First-principles data

Q: What does DFT-PBEsol give for a (100)-oriented surface of tetragonal MnFeGe4 (space group No. 97) (5.8 Å thick film)?
A: The work function is 4.39 eV.